* SrZn₂P₂(0001) [P3̄m1]/germanium(111) [Fd3̄m] interface: r²SCAN+rVV10 work of separation 1.37 J/m², shortest distance across 2.48 Å, interface dipole -0.286 eV
* lutetium stannate (110) [Fd3̄m]/Sr₂SnS₄(010) [Ama2] interface, coincidence cell 2: r²SCAN+rVV10 work of separation 0.955 J/m², shortest distance across 2.38 Å, interface dipole 0.712 eV
* gold(100) [Fm3̄m]/lanthanum oxyorthosilicate (010) [P2₁/c] interface, coincidence cell 4: r²SCAN+rVV10 shortest distance across 2.18 Å, interface dipole 0.883 eV
* aluminum phosphide (110) [F4̄3m]/BaMg₂P₂(0001) [P3̄m1] interface: r²SCAN+rVV10 work of separation 0.968 J/m², shortest distance across 2.43 Å, interface dipole 1.75 eV
* NbRuSb(110) [F4̄3m] grown on copper tantalum sulfide (110) [P4̄3m]: r²SCAN+rVV10 with HSE06 band edges valence offset (film less substrate) 0.741 eV, conduction offset (film less substrate) -1.11 eV
* Pm-3m MgAu(111) on R3m ZrCl2(0001): r²SCAN+rVV10 shortest distance across 3.13 Å, interface dipole 0.452 eV
* Pnnm Zr2Se(100) on P4/n SrBr2(110): r²SCAN+rVV10 (remark: this method failed a lab check: work of separation) work of separation 0.639 J/m²
* Pnma FeB(110) on P-4m2 AlInAs2(100) [zincblende (110)]: r²SCAN+rVV10 with HSE06 band edges (remark: this method failed a lab check: a barrier's change between two metals on one substrate) electron barrier 0.735 eV, hole barrier 0.663 eV
* PtTe/ML palladium diselenide: r²SCAN+rVV10 with HSE06 band edges (remark: this method failed a lab check: a barrier's change between two contacts, against spectra) electron barrier 1.14 eV, hole barrier 1.11 eV
* AlHf on an alumina substrate: DFT (r2SCAN) (remark: a learned potential made the glass; this method failed a lab check: effective work function on HfO₂) effective work function 3.75 eV
* vanadium monoboride (010) [Cmcm]/aluminum phosphide (110) [F4̄3m] interface: r²SCAN+rVV10 (remark: this method failed a lab check: work of separation) work of separation 3.02 J/m²
* P63/mmc Ti(0001) on R-3m Ba3As2O8(0001): r²SCAN+rVV10 with HSE06 band edges (remark: this method failed a lab check: a barrier's change between two metals on one substrate) electron barrier 0.524 eV, hole barrier 5.75 eV
* niobium(100) [Im3̄m]/zinc silicon nitride (010) [Pna2₁] interface: r²SCAN+rVV10 (remark: this method failed a lab check: work of separation) work of separation 3.05 J/m²
* ruthenium aluminide (110) [Pm3̄m]/yttrium sesquicarbide (110) [I4̄3d] interface: r²SCAN+rVV10 work of separation 2.82 J/m², shortest distance across 1.90 Å, contact potential 1.87 eV
* Nb₄N₅(100) [I4/m]/copper(111) [Fm3̄m] interface, coincidence cell 3: r²SCAN+rVV10 work of separation 2.05 J/m², shortest distance across 1.93 Å, contact potential -1.78 eV
* Mn₂Au(001) [I4/mmm]/TiAlN₂(001) [P4/mmm] [rock salt (100)] interface: r²SCAN+rVV10 work of separation 2.35 J/m², shortest distance across 2.04 Å, contact potential 2.29 eV
* I4/mcm AgAuF4(110) on I-42d AgInS2(110): r²SCAN+rVV10 with HSE06 band edges valence offset (film less substrate) -1.17 eV, conduction offset (film less substrate) -0.327 eV
* indium monoselenide/tin diselenide van der Waals heterostructure: r²SCAN+rVV10 binding energy 12.0 meV/Å², spacing 3.49 Å, interface dipole -0.0232 eV
* Im-3m W(110) on F-43m InAs(110): r²SCAN+rVV10 (remark: this method failed a lab check: work of separation) work of separation 2.29 J/m²
* InGaSb₂(001) [P4̄m2] [zincblende (100)]/Ca₄As₂O(001) [I4/mmm] interface: r²SCAN+rVV10 work of separation 0.893 J/m², shortest distance across 2.74 Å, interface dipole 1.34 eV
* monolayer HfSe2 on AuAl2(111): r²SCAN+rVV10 unrelaxed work of separation 0.672 J/m², spacing 2.53 Å, work function of the contact 4.47 eV, change of vacuum level on adding the sheet 0.404 eV
* Cu2CdIn2Se5 [Cm]: DFT (r2SCAN) volume 25.4 Å³ per atom
* bismuth selenide (0001) [R3̄m]/aluminum niobate (001) [C2/m] interface: r²SCAN+rVV10 work of separation 0.275 J/m², shortest distance across 3.11 Å, interface dipole -0.0753 eV
* bismuth triiodide (0001) [R3̄]/RbHoSe₂(0001) [R3̄m] interface: r²SCAN+rVV10 work of separation 0.231 J/m², shortest distance across 3.78 Å, interface dipole 2.03 eV
* Sr₃BiN(110) [Pm3̄m]/copper(I) iodide (110) [F4̄3m] interface: r²SCAN+rVV10 work of separation 0.615 J/m², shortest distance across 2.54 Å, interface dipole -2.07 eV
* RbLuSe₂(112̄0) [R3̄m] grown on magnesium boron nitride (101̄0) [P6₃/mmc], coincidence cell 2: r²SCAN+rVV10 with HSE06 band edges valence offset (film less substrate) 0.196 eV, conduction offset (film less substrate) 0.272 eV
* scandium monogermanide (001) [Cmcm]/AlGaN₂(010) [Pmc2₁] [wurtzite (10-10)] interface: r²SCAN+rVV10 shortest distance across 2.10 Å, interface dipole -0.397 eV
* beryllium aluminate (010) [Pnma]/beryllium oxide (112̄0) [P6₃mc] interface, coincidence cell 2: r²SCAN+rVV10 work of separation 1.42 J/m², shortest distance across 1.63 Å, interface dipole -0.357 eV
* MoTeSe/Mo₀.₇₅W₀.₂₅Te₂ van der Waals heterostructure: r²SCAN+rVV10 with HSE06 band edges electron barrier from the lower sheet into the upper -0.429 eV
* YAg(100) [Pm3̄m]/ruthenium disulfide (100) [Pa3̄] interface: r²SCAN+rVV10 shortest distance across 2.56 Å, interface dipole -1.07 eV
* Im-3 CoSb3(110) on P42/mnm ZnF2(100): r²SCAN+rVV10 with HSE06 band edges valence offset (film less substrate) 5.08 eV, conduction offset (film less substrate) -0.279 eV
* Fm-3m TiN(100) on Fm-3m CaSe(100), fit 2: r²SCAN+rVV10 (remark: this method failed a lab check: work of separation) work of separation 0.586 J/m²